{"formula": "PtNiGe2", "sg": "P21/m", "case": "(010) surface, 7.2 Å film", "xc": "LDA", "surface energy σ [J/m^2]": 1.8}
{"formula": "Mg2AsI", "sg": "R3m", "case": "(11-20) slab, 4.5 Å slab", "xc": "PBE+D3", "remark": "doubtful: it includes the strain energy of another functional's geometry", "surface energy σ [J/m^2]": 0.4}
{"formula": "Au", "sg": "Fm-3m", "case": "(110) surface, 7.2 Å film", "xc": "PBEsol+D3(BJ)", "remark": "doubtful: it includes the strain energy of another functional's geometry", "surface energy σ [J/m^2]": 2.5, "measured": "Au (Fm-3m): mean surface energy = 1.41 J/m² (near melting point)"}
{"formula": "ZrTiO4", "sg": "P21212", "case": "(010) surface, 12.8 Å film", "xc": "PBE", "surface energy σ [J/m^2]": 1.0}
{"formula": "W2Mo", "sg": "P-3m1", "case": "(10-10) slab, 11.5 Å slab", "xc": "PBE", "remark": "doubtful: it includes the strain energy of another functional's geometry", "surface energy σ [J/m^2]": 3.5}
{"formula": "hcp Al", "sg": "P63/mmc", "case": "(10-10) surface, 9.8 Å film", "xc": "PW91", "remark": "doubtful: it includes the strain energy of another functional's geometry", "surface energy σ [J/m^2]": 0.8, "measured": "Al (Fm-3m): mean surface energy = 1.08 J/m² (polycrystal)"}
{"formula": "ordered In0.5Al0.5N", "sg": "R-3m", "case": "(11-20) slab, 9.2 Å slab", "xc": "r2SCAN+D4", "surface energy σ [J/m^2]": 2.3}
{"formula": "HfTa2C3", "sg": "P-3m1", "case": "(10-10) slab, 5.5 Å slab", "xc": "PBEsol", "surface energy σ [J/m^2]": 4.1}
{"formula": "HfZr3O8", "sg": "Immm", "case": "(001) surface, 10.4 Å film", "xc": "LDA", "remark": "doubtful: it includes the strain energy of another functional's geometry", "surface energy σ [J/m^2]": 1.3}
{"formula": "zinc-blende gallium monoarsenide", "case": "(110) slab, 14.1 Å slab", "xc": "PET-OMat-S (machine-learned potential)", "surface energy σ [J/m^2]": 0.5, "measured": "surface energy = 0.73 J/m² (single crystal, (110) face, indentation bend fracture)"}
{"formula": "TlSe-type thallium indium sulfide", "case": "(100) slab, 3.9 Å slab", "xc": "r2SCAN+rVV10", "surface energy σ [J/m^2]": 0.4}
{"formula": "thenardite (disodium sulfate)", "sg": "Fddd", "case": "(001) slab, 15.4 Å slab", "xc": "PET-OMat-S (machine-learned potential)", "surface energy σ [J/m^2]": 0.3}
{"formula": "GaAlNP", "sg": "P3m1", "case": "(11-20) slab, 8.7 Å slab", "xc": "PBE+D3", "remark": "doubtful: it includes the strain energy of another functional's geometry", "surface energy σ [J/m^2]": 0.6}
{"formula": "Pb3Se2Te", "sg": "C2/c", "case": "(010) surface, 13.2 Å film", "xc": "PET-OMAD-S (machine-learned potential)", "surface energy σ [J/m^2]": 0.3}
{"formula": "Ni3Al4", "sg": "C2/m", "case": "(001) surface, 13.5 Å film", "xc": "PBEsol", "surface energy σ [J/m^2]": 1.6}
{"formula": "Al2NP", "sg": "P3m1", "case": "(11-20) slab, 7.0 Å slab", "xc": "PBE+D3", "remark": "doubtful: it includes the strain energy of another functional's geometry", "surface energy σ [J/m^2]": 0.6}
{"formula": "Ta", "sg": "Im-3m", "case": "(110) surface, 13.9 Å film", "xc": "LDA (VWN)", "remark": "doubtful: it includes the strain energy of another functional's geometry", "surface energy σ [J/m^2]": 2.7, "measured": "Ta (bcc, Im-3m): mean surface energy = 2.9 J/m² (value for 0 K)"}
{"formula": "C40 vanadium disilicide", "case": "(0001) slab, 6.3 Å slab", "xc": "PBEsol", "surface energy σ [J/m^2]": 2.4}
{"formula": "scandium orthotantalate", "sg": "I-4m2", "case": "(100) slab, 3.9 Å slab", "xc": "r2SCAN", "surface energy σ [J/m^2]": 0.8}
{"formula": "CoNiAl2", "sg": "P2_1", "case": "(001) slab, 13.7 Å slab", "xc": "vdW-DF2", "remark": "doubtful: it includes the strain energy of another functional's geometry", "surface energy σ [J/m^2]": 2.0}
{"formula": "PtNiSi2", "sg": "Pmc21", "case": "(010) surface, 11.6 Å film", "xc": "r2SCAN", "surface energy σ [J/m^2]": 2.2}
{"formula": "magnesium monoxide", "sg": "F-43m", "case": "(110) slab, 8.0 Å slab", "xc": "LDA", "surface energy σ [J/m^2]": 1.6, "measured": "MgO (Fm-3m): surface energy = 1.2 J/m² (single crystal, solid-vapour)"}
{"formula": "InN", "sg": "F-43m", "case": "(110) surface, 7.1 Å film", "xc": "LDA", "remark": "doubtful: it includes the strain energy of another functional's geometry", "surface energy σ [J/m^2]": 1.5}
{"formula": "CoWP", "sg": "Pnma", "case": "(001) slab, 10.1 Å slab", "xc": "PBE", "surface energy σ [J/m^2]": 2.4}